Computed values

crystalline Ga(iPr-guan)3, molecular solid, space group: P-1, formula units per primitive cell: 2, packing: hypothetical, from the In analog by rev-vdW-DF2 => lowest zone-centre optical phonon wavenumber 28 1/cm